Computed values

DFT-PBE run on Heusler TiCo2Sn (space group Fm-3m), (110) surface, 8.6 Å film finished: surface energy = 1.62 J/m2
DFT-PBE run on Pt3In2 (space group P63/mmc), (0001) surface, 13.7 Å film (remark: doubtful: it includes the strain energy of another functional's geometry) finished: surface energy = 0.93 J/m2
DFT-r2SCAN run on MgAg3 (space group I4/mmm), (100) surface, 10.2-Å-thick slab (remark: doubtful: it includes the strain energy of another functional's geometry) finished: surface energy = 1.05 J/m2
DFT-PBE run on TiAl3-type Pd3In, (100) surface, 6.1-Å-thick slab (remark: doubtful: it includes the strain energy of another functional's geometry) finished: surface energy = 1.28 J/m2
MEAM (force field) run on 4H-elemental silver, (0001) surface, 11.7-Å-thick slab finished: surface energy = 0.83 J/m2; vs experiment: Ag (Fm-3m): mean surface energy = 1.1 J/m²
PET-MAD-S 1.6 (machine-learned potential) run on Tl3AsSe3 (space group R3m), (11-20) surface, 9.8 Å film finished: surface energy = 0.24 J/m2
MACE-MPA-0 (machine-learned potential) run on MgCdZn2O4 (space group Amm2), (010) surface, 7.8-Å-thick slab finished: surface energy = 2.01 J/m2
DFT (LDA) run on Pb2SeTe (space group R-3m), (11-20) surface, 6.7 Å film (remark: doubtful: it includes the strain energy of another functional's geometry) finished: surface energy = 0.69 J/m2
MACE-MPA-0 (machine-learned potential) run on wurtzite GaN (space group P63mc), (10-10) surface, 11.2 Å film finished: surface energy = 1.50 J/m2
CHGNet 0.3.0 (machine-learned potential) run on MoP (space group P-6m2), (11-20) surface, 9.6 Å film finished: surface energy = 1.14 J/m2
DFT-PBE run on TaSiC2 (space group R3m), (11-20) surface, 8.0-Å-thick slab (remark: doubtful: it includes the strain energy of another functional's geometry) finished: surface energy = 1.87 J/m2
rev-vdW-DF2 run on RuPdZnPb (space group P4mm), (110) surface, 9.1-Å-thick slab (remark: doubtful: it includes the strain energy of another functional's geometry) finished: surface energy = 0.85 J/m2
DFT-r2SCAN run on CoCuSn2 (space group P-3m1), (10-10) surface, 3.4 Å film finished: surface energy = 1.12 J/m2
MACE-MPA-0+D3(BJ) (machine-learned potential) run on GaAl2N3 (space group Imm2), (010) surface, 14.1-Å-thick slab finished: surface energy = 2.59 J/m2
DFT-PBEsol run on gallium antimonide (GaSb) (space group I-4m2), (100) surface, 8.3-Å-thick slab (remark: doubtful: it includes the strain energy of another functional's geometry) finished: surface energy = 0.50 J/m2
DFT-PBE run on HfNbCN (space group P-6m2), (11-20) surface, 5.6-Å-thick slab (remark: doubtful: it includes the strain energy of another functional's geometry) finished: surface energy = 1.60 J/m2
DFT-PBEsol run on niobium phosphide (NbP) (space group I4_1md), (110) surface, 5.9-Å-thick slab finished: surface energy = 2.48 J/m2
RPBE run on chalcopyrite beryllium silicon nitride, (110) surface, 7.2-Å-thick slab (remark: doubtful: it includes the strain energy of another functional's geometry) finished: surface energy = 2.23 J/m2
r²SCAN+D4 run on Ga3NAs2 (space group Imm2), (100) surface, 3.7 Å film (remark: doubtful: it includes the strain energy of another functional's geometry) finished: surface energy = 0.63 J/m2
DFT-PBE run on GeSiO4 (space group P2_1), (001) surface, 14.3-Å-thick slab finished: surface energy = 1.46 J/m2
optB88-vdW run on LaRhGe3 (space group I4mm), (100) surface, 6.7-Å-thick slab (remark: doubtful: it includes the strain energy of another functional's geometry) finished: surface energy = 1.06 J/m2
DFT (LDA) run on Ag2TaNbO6 (space group R-3), (11-20) surface, 5.5 Å film (remark: doubtful: it includes the strain energy of another functional's geometry) finished: surface energy = 1.07 J/m2
DFT-PBEsol run on Cd2HgSTe2 (space group Imm2), (010) surface, 6.7-Å-thick slab finished: surface energy = 0.29 J/m2
DFT-r2SCAN run on PtNiSi2 (space group Pmn2_1), (100) surface, 3.5-Å-thick slab (remark: doubtful: it includes the strain energy of another functional's geometry) finished: surface energy = 1.50 J/m2